Computed values

crystal & symmetry & method & result & experiment \\
\hline
trigonal Co & P-3m1 & DFT (PBE) & mass density 8.98 g/cc; energy relative to competing phases 9 meV/atom; cohesive energy (E_coh) 5.01 eV/atom; Fermi-level density of states 1.06 per eV per atom & Co (P63/mmc): cohesive energy 4.44 eV per atom (heat of atomization); Co (hcp, P63/mmc): density 8.86 g/cm³ (293 K) \\
tetragonal MgWTcO6 & P-421m & r²SCAN+U & mass density 6.74 g/cc; energy relative to competing phases 36 meV/atom & - \\
orthorhombic YMnGa & Imma & r2SCAN meta-GGA & mass density 6.04 g/cc; energy relative to competing phases 65 meV/atom; cohesive energy (E_coh) 3.85 eV/atom; Fermi-level density of states 0.65 per eV per atom & - \\
CaPbTeO6 & P42nm & r2SCAN meta-GGA & mass density 6.52 g/cc; energy relative to competing phases 47 meV/atom; cohesive energy (E_coh) 4.27 eV/atom & - \\